{"formula": "α-quartz GeO2", "sg": "P3_121", "case": "magnesium substituting for germanium, charge -1, spin 1/2, about C2 symmetry, nucleus: Ge with 4 O at 1.73 to 1.74 Å, 4.43 Å from the atom with the most spin, mean of 2 alike", "xc": "PBEsol on HSE06 geometries", "remark": "the isotropic part lacks core polarization", "⁷³Ge isotropic HF parameter a [MHz]": 0.68, "⁷³Ge dipolar hyperfine constant T (A∥ = a_iso + 2T) [MHz]": 0.01}
{"formula": "hexagonal La2O3", "sg": "P-3m1", "case": "Al on La's site next to Ge on La's site, charge 0, spin 1/2, about C1 symmetry, nucleus: Ge with 3 O at 1.80 to 1.83 Å, part of the defect and with the most spin", "xc": "DD-PBE0 on HSE06 geometries", "remark": "this charge is never the stable one; the isotropic part lacks core polarization", "⁷³Ge isotropic HF parameter a [MHz]": -554, "⁷³Ge dipolar hyperfine constant T (A∥ = a_iso + 2T) [MHz]": -19.4}
{"formula": "Ge", "case": "substitutional manganese, at the measured lattice, charge -1, spin 2, about Cs symmetry, nucleus: Ge with 4 Ge at 2.43 to 2.46 Å, 4.02 Å from the atom with the most spin, mean of 2 alike", "xc": "DD-PBE0 on HSE06 geometries", "remark": "the isotropic part lacks core polarization", "⁷³Ge isotropic HF parameter a [MHz]": -3.94, "⁷³Ge dipolar hyperfine constant T (A∥ = a_iso + 2T) [MHz]": -0.16}